compound & space group & system & functional & remark & specific surface energy [J m⁻²] \\
\hline
LaNi2Ga & P63/mmc & (10-10) surface, 10.8 Å film & PET-OMat-S (machine-learned potential) & - & 1.5 \\
Zr5Mo & P4/mmm & (101) surface, 12.7 Å film & r2SCAN+SOC & doubtful: it includes the strain energy of another functional's geometry & 1.9 \\